Computed values

hybrid DFT (HSE06) run on V2MgO2F8, Vac_V (q = 0) center in a sheet, periodic cell with 26 atoms (remark: doubtful) finished: E_vac − E_CBM = 8.9 eV